At the DFT-r2SCAN level, Bi2Te3O10 (#15) shows a minimum first-shell distance around Bi of 2.212 Å and a longest Bi bond length in the first coordination shell of 2.596 Å.